{"compound": "CoMnSe2 (cobalt manganese selenide)", "space_group": "I-42d, No. 122", "method": "HSEsol", "total magnetic moment per atom [μ_B/atom]": 0.50}
{"compound": "Be2PdSe3 (beryllium palladium selenide)", "space_group": "P4_2/mmc, No. 131", "system": "start: r²SCAN", "method": "G0W0 from r2SCAN", "minimum direct band gap Eg (G0W0 on r2SCAN) [eV]": 2.09, "difference between the direct and fundamental band gaps (G0W0 from r2SCAN) [eV]": 0.00}
{"compound": "Ca2Al3Zr14N19 (calcium aluminum zirconium nitride)", "space_group": "R3m, No. 160", "method": "r2SCAN, from the optical spectrum", "free-carrier plasma frequency ωp [eV]": 1.52}
{"compound": "Sr8Be2GeSi5O16(BO3)4", "space_group": "P2", "method": "r2SCAN, of the electrons alone, at long wavelengths", "birefringence δ": 0.021, "index of refraction (n)": 1.690}
{"compound": "AsGe2P3Zn2(101) surface", "space_group": "C2, No. 5", "method": "r²SCAN", "γ_surf [J/m^2]": 0.88}
{"compound": "BSb3N", "space_group": "P321", "system": "wavelength: 633, thickness: 10", "method": "r²SCAN", "b*": 1, "chroma C*": 2, "solar-weighted absorptance of a planar surface [%]": 30, "visible light transmittance of a film 10 nm thick [%]": 21, "hyperbolic bandwidth [eV]": 0.00, "difference in reflectivity between polarization directions at a wavelength of 633 nm [points]": 6}
{"compound": "Ba3SrHf4O12", "space_group": "Im-3m", "method": "r²SCAN", "electronic contribution to the dielectric constant": 4.27, "lowest optical phonon frequency at Γ [cm-1]": -37, "highest optical phonon frequency for q → 0 including the nonanalytic term [cm-1]": 800}
{"compound": "LiVN2 (lithium vanadium nitride)", "space_group": "I-42d, No. 122", "system": "(111) face", "method": "r²SCAN", "γ_surf [J/m^2]": 1.77}
{"compound": "NaGaBiSb3 (sodium gallium bismuth antimonide)", "space_group": "Pnma, No. 62", "system": "temperature: 600, bands: hse06, carriers: electrons, doping: 19", "method": "r2SCAN's bands fitted to HSE06's (with spin-orbit coupling)", "Eg used (HSE06+SOC) [eV]": 0.25}
{"compound": "CaLuHf2N4 (calcium lutetium hafnium nitride)", "space_group": "R-3m, No. 166", "system": "(0001) face", "method": "r²SCAN", "γ_surf [J/m^2]": 1.75}
{"compound": "Sr2LaO3 (strontium lanthanum oxide)", "space_group": "Immm, No. 71", "method": "r2SCAN, for the best-conducting or the mean polarisation", "lowest plasmon energy for the most conductive or the average polarisation [eV]": 2.02}
{"compound": "Pt-Ag compound PtAg4", "space_group": "I4/m, No. 87", "method": "r²SCAN", "V/N [Å³ per atom]": 16.8}
{"compound": "Ti3NbN4", "space_group": "I4/mmm", "system": "spin-orbit: if heavy", "method": "linear response in r2SCAN", "λep": 1.16}
{"compound": "Zn3BeAl8O16", "space_group": "P63mc", "system": "wavelength: 1064", "method": "crystal optics for second-harmonic generation (r2SCAN's bands, shifted to HSE06's gap)", "birefringence at 1064 nm": 0.006}
{"compound": "MoTc6C", "space_group": "R-3", "system": "spin-orbit: if heavy", "method": "isotropic Eliashberg theory in r2SCAN", "superconducting Tc within the isotropic approximation to Eliashberg theory [K]": 22.8}
{"compound": "Bi9Cu3Ni10Sn4Zr10", "space_group": "R3, No. 146", "method": "r²SCAN", "V/N [Å³ per atom]": 21.1}
{"compound": "Bi4F9Mg2NaO4", "space_group": "Cmc2_1, No. 36", "method": "HSE", "theoretical direct band gap [eV]": 4.51, "density [g/cm3]": 7.07, "formation energy ΔEcp relative to the most competing phases [meV/atom]": -1}
{"compound": "VW6O12 (vanadium tungsten oxide)", "space_group": "R3, No. 146", "method": "r²SCAN", "V/N [Å³ per atom]": 12.8}
{"compound": "TlAgCd2Te4 (thallium silver cadmium telluride)", "space_group": "Pmn2_1, No. 31", "method": "r2SCAN+rVV10", "bulk modulus [GPa]": 41}
{"compound": "CuMoO2 (copper molybdenum oxide)", "space_group": "R-3m, No. 166", "system": "(0001) face", "method": "r2SCAN+U", "γ_surf [J/m^2]": 1.57}
{"compound": "AlGaGeN4Zn", "space_group": "Pc, No. 7", "method": "HSE", "total magnetic moment per atom [μ_B/atom]": 0.00}
{"compound": "Cs2SnTe3 (cesium tin telluride)", "space_group": "P2_1/c, No. 14", "system": "temperature: 300", "method": "r2SCAN+rVV10", "c-axis lattice thermal conductivity at room temperature from the Boltzmann transport equation with r2SCAN [W m⁻¹ K⁻¹]": 0.22}
{"compound": "SrThV2O8 (strontium thorium vanadium oxide)", "space_group": "P2_1/c, No. 14", "system": "temperature: 300", "method": "HSE", "fractional four-phonon scattering rate Γ4/Γ_tot of heat-carrying phonons at room temperature from the HSE06 Boltzmann transport equation (BTE) [%]": 4.0, "Λ50 at room temperature (phonon BTE, HSE06) [nm]": 26.7}
{"compound": "Hf-Re-Os-Rh compound Hf4ReOsRh2", "space_group": "P4/mmm, No. 123", "method": "r²SCAN", "E_form [eV atom⁻¹]": -0.80}
{"compound": "GeO11Ti2V2", "space_group": "C2/c, No. 15", "method": "a learned potential, on a structure that the potential relaxed and DFT didn't", "equilibrium volume V0 from ML force field relaxation only (no DFT relaxation) [Å³ per atom]": 10.02, "energy of formation ΔEf from a machine-learned interatomic potential at the geometry optimized with that potential rather than DFT [eV atom⁻¹]": -2.581, "MLP-predicted formation energy with respect to competing phases for a structure relaxed by the MLP only, without DFT [meV/atom]": 38}
{"compound": "B2Be2N5P", "space_group": "C2, No. 5", "method": "HSE", "E_form [eV atom⁻¹]": -1.09}
{"compound": "Pt2Ga2O7 (platinum gallium oxide)", "space_group": "C2/m, No. 12", "system": "temperature: 300", "method": "HSE", "fractional four-phonon scattering rate Γ4/Γ_tot of heat-carrying phonons at room temperature from the HSE06 Boltzmann transport equation (BTE) [%]": 4.8, "Λ50 at room temperature (phonon BTE, HSE06) [nm]": 87.6}
{"compound": "LaMgO6SiY", "space_group": "P2_1, No. 4", "method": "HSE", "E_form [eV atom⁻¹]": -3.26}
{"compound": "beta-bismuth monoiodide(10-1) surface", "method": "r2SCAN+rVV10", "γ_surf [J/m^2]": 0.15}
{"compound": "K15NaNi8O16 (potassium sodium nickel oxide)", "space_group": "Cm, No. 8", "method": "r2SCAN+U", "total magnetic moment per atom [μ_B/atom]": 0.00}
{"compound": "FeSbO2F2", "space_group": "C2/c", "method": "r2SCAN+U", "theoretical VBM–CBM gap [eV]": 1.59}
{"compound": "Ge3Si", "space_group": "P3m1, No. 156", "system": "wavelength: 940, thickness: 600, diameter: 5, bias: 1.2, gap: HSE06, bands: hse06", "method": "a photodiode's simulation (drift-diffusion, with HSE06's gap and carriers and r2SCAN's spectrum)", "photodiode f_3dB [GHz]": 158.86, "QE at 940 nm [%]": 26, "bandwidth-efficiency product [GHz]": 41.52, "saturation current density J_sat [A/cm²]": 62744.2}